{"formula": "cubic rubidium mercury fluoride Rb3Hg4F12", "sg": "Im-3", "xc": "DFT-r2SCAN", "magnitude of the Hg quadrupole coupling constant [MHz]": 64.7, "highest pure quadrupole resonance frequency of mercury [MHz]": 32.4}
{"formula": "tetragonal ytterbium copper antimonide YbCuSb2", "sg": "P4/nmm", "xc": "DFT-r2SCAN", "lowest plasmon energy [eV]": 14.89}
{"formula": "cubic strontium tin nitride Sr6Sn2N", "sg": "Fm-3m", "xc": "DFT-r2SCAN", "electron occupation of the 5s subshell per tin atom": 1.7, "centroid of the occupied Sn 5s PDOS (E_VBM = 0) [eV]": -6.51, "electron occupation of the 5p subshell per tin atom": 4.4, "centroid of the occupied Sn 5p PDOS (E_VBM = 0) [eV]": -1.10, "electron occupation of the 2p subshell per nitrogen atom": 4.9, "centroid of the occupied N 2p PDOS (E_VBM = 0) [eV]": -2.50}
{"formula": "cubic terbium iridium germanide Tb3Ir4Ge13", "sg": "Pm-3n", "xc": "DFT-r2SCAN", "principal component of the electric field gradient at the iridium site [×10²¹ V/m²]": 6.25, "EFG asymmetry (Ir)": 0.00, "magnitude of the Ir quadrupole coupling constant [MHz]": 123, "highest pure quadrupole resonance frequency of iridium [MHz]": 61.6}
{"formula": "orthorhombic Y-Ir-Al compound Y3Ir2Al3", "sg": "Pnma", "case": "193Ir Mössbauer spectrum", "xc": "DFT-r2SCAN", "Ir quadrupole splitting [mm/s]": -2.30, "principal component of the electric field gradient at the iridium site [×10²¹ V/m²]": -13.3, "EFG asymmetry (Ir)": 0.88}
{"formula": "GeS2", "sg": "I-42d", "case": "holmium substitutional on germanium", "xc": "r2SCAN with HSE06 band edges", "remark": "4f levels left out", "acceptor level (0/-) above E_v [eV]": 0.88, "acceptor level (0/-) below E_c [eV]": 2.82}
{"formula": "RbWO(P2O7)", "sg": "P21/c", "case": "at 300 K", "xc": "r2SCAN+U", "four-phonon share of heat-carrying phonon scattering in per cent": 14, "tunnelling contribution as a percentage of thermal conductivity": 32}
{"formula": "BiTiSbO6", "sg": "P312", "case": "at 300 K", "xc": "DFT-r2SCAN", "κ_L [W/m-K]": 1.8, "k_L (no isotope scattering) [W/m-K]": 1.8, "lattice thermal conductivity of a polycrystal with 100 nm grains [W/m-K]": 1.7, "lattice thermal diffusivity [mm²/s]": 0.75, "mode-heat-capacity-weighted average anharmonic linewidth as a percentage of frequency": 4.4}
{"formula": "monoclinic potassium cerium hafnium sulfide K2Ce2HfS6", "sg": "C2/m", "xc": "r2SCAN+rVV10 shifted to the HSE06 gap", "RI (λ = 589 nm, ⊥ ab plane)": 2.00, "refractive index along the a axis at 589 nm": 2.18, "index of refraction for b-polarized light (589 nm)": 2.18}
{"formula": "rhombohedral KCu(CO3)2", "sg": "R-3", "xc": "r2SCAN shifted to the HSE06 gap", "linear absorption coefficient (direct transitions, 589 nm) [per μm]": 6.5}
{"formula": "orthorhombic Sr3GeO", "sg": "Pnma", "xc": "HSE06 + SOC", "300 K conductivity-to-relaxation-time ratio (undoped) [×10¹⁸ per Ω m s]": 1.3e-06}
{"formula": "orthorhombic calcium yttrium sulfide CaY2S4", "sg": "Pnma", "xc": "r2SCAN + SOC", "Seebeck coefficient at zero doping and 900 K with 1/τ(E) ∝ DOS(E) [μV K⁻¹]": -900}
{"formula": "orthorhombic uranyl chloride (UO2Cl2)", "sg": "Pnma", "case": "300 K", "xc": "DFT-r2SCAN", "κ_L [W/m-K]": 1.8, "k_L (no isotope scattering) [W/m-K]": 1.9, "lattice thermal conductivity of a polycrystal with 100 nm grains [W/m-K]": 1.5, "lattice thermal diffusivity [mm²/s]": 1.1, "mode-heat-capacity-weighted average anharmonic linewidth as a percentage of frequency": 2.4}
{"formula": "orthorhombic aluminum tin oxide Al4SnO7", "sg": "Pmn2_1", "case": "vanadium substitutional on Al, Wyckoff position 4b at (0.24, 0.67, 0.01), most favourable chemical potential limit for the defect", "xc": "r2SCAN with HSE06 band edges", "E_form (E_F at midgap) [eV]": 0.69}
{"formula": "tetragonal La-Pd-Pt-Al compound La2Pd3PtAl4", "sg": "P-4m2", "xc": "DFT-r2SCAN", "principal component of the electric field gradient at the platinum site [×10²¹ V/m²]": 7.19, "EFG asymmetry (Pt)": 0.00}
{"formula": "amorphous Al0.8La0.2O1.09N0.27 on GaN", "xc": "r2SCAN with hybrid band edges", "remark": "a learned potential made the glass; this method missed its lab check", "hole barrier height [eV]": 0.15}
{"formula": "rhombohedral ordered HgTe0.8S0.2", "sg": "R3m", "xc": "r2SCAN + SOC", "remark": "The undoped crystal's own electrons and holes change the coefficient by 10 μV/K or more up to 10¹⁹ per cm³ at 300 K, up to 10²⁰ at 600 K and up to 10²⁰ at 900 K, and the second set's often at heavier doping and lower temperature too. Those values, of which some even have their sign reversed, hang on the gap, and on giving electrons and holes the same relaxation time. r2SCAN usually makes a gap too narrow", "undoped electrical conductivity over relaxation time along the c axis at 300 K [×10¹⁸ per Ω m s]": 0.31, "undoped electrical conductivity over relaxation time along the c axis at 600 K [×10¹⁸ per Ω m s]": 0.82, "undoped electrical conductivity over relaxation time along the c axis at 900 K [×10¹⁸ per Ω m s]": 1.4}
{"formula": "rhombohedral francium neptunium fluoride FrNpF6", "sg": "R-3", "xc": "r2SCAN shifted to the HSE06 gap", "n(E ⊥ c) at 589 nm": 1.55, "refractive index at 589 nm for light polarized along c": 1.57}
{"formula": "monoclinic Ba2Zn2P2O", "sg": "C2/m", "xc": "DFT-r2SCAN", "hole polaron effective mass [m0]": 0.95}
{"formula": "Sr8PdGa2", "sg": "C2/m", "xc": "DFT-r2SCAN", "principal component of the electric field gradient at the palladium site [×10²¹ V/m²]": -2.41, "EFG asymmetry (Pd)": 0.17, "magnitude of the Pd quadrupole coupling constant [MHz]": 38.5, "highest pure quadrupole resonance frequency of palladium [MHz]": 11.5, "principal component of the electric field gradient at the gallium site [×10²¹ V/m²]": -4.83, "EFG asymmetry (Ga)": 0.74}
{"formula": "In2AlN3", "sg": "Cmc21", "case": "neutral Al vacancy, Al-rich", "xc": "DFT-r2SCAN", "unrelaxed E_form [eV]": 10.48}
{"formula": "orthorhombic Sr-Ag-Au compound SrAgAu", "sg": "Pnma", "case": "197Au Mössbauer spectrum", "xc": "DFT-r2SCAN", "Au quadrupole splitting [mm/s]": 1.87, "principal component of the electric field gradient at the gold site [×10²¹ V/m²]": 17.3, "EFG asymmetry (Au)": 0.33}
{"formula": "amorphous Fe68P19B13", "xc": "DFT-r2SCAN", "remark": "a learned potential made the glass", "Young's modulus [GPa]": 126.827}
{"formula": "triclinic silver copper ruthenium fluoride AgCu2RuF8", "sg": "P-1", "xc": "r2SCAN shifted to the HSE06 gap", "linear absorption coefficient (direct transitions, 589 nm) [per μm]": 13}